DFT results

Experiment gives unstrained RhSn2 (C16, I4/mcm) a band gap of 0 eV (a metal, no gap).
Q: What does HISS give for RhSn₂ (space group No. 225) (+2% (001) biaxial strain, out-of-plane dimension fixed)?
A: The calculated band-gap energy is 0.00 eV.

Q: What does r2SCAN give for ordered IrCo₂Al₀.₅Ga₂.₅ (space group No. 139)?
A: The density of states within about 0.4 eV of the Fermi energy is 0.349 states/eV per atom, the spin polarization ratio near the Fermi energy is 19.99 %, the ω_max(Γ) of the simulation cell is 346.6 cm⁻¹, the largest on-site spin moment is 0.711 μ_B and the ΔE_mix vs. P4/mmm IrCo₂Al₃ and P4/mmm IrCo₂Ga₃ is 13.24 meV/atom.

Task: estimate the r2SCAN result for ordered MgScMo₀.₅W₀.₅O₄ (space group No. 12) (remark: not the ground state).
Answer: atomic volume 11.7 A^3/atom

Q: What does r2SCAN give for CGeSi₄ (space group No. 156) (remark: without LO-TO splitting)?
A: The top zone-centre optical mode is 745 cm⁻¹.

Q: What does GAM give for ordered MnS₀.₂₅Te₀.₇₅ (space group No. 160) (in the Zn₄STe₃ lattice)?
A: The magnetic moment per atom is 2.48 Bohr magnetons per atom.

Q: What does r2SCAN give for ordered SrSe₀.₅Te₀.₅ (space group No. 166)?
A: The E_form is -2.19 eV/atom.

Task: estimate the PBEsol result for Zn₆S₅Te (space group No. 8).
Answer: bulk modulus B_0 72 GPa

Task: estimate the PET-OMat-S (machine-learned potential) result for Hf₆NiPt (space group No. 200).
Answer: E_form -0.27 eV/atom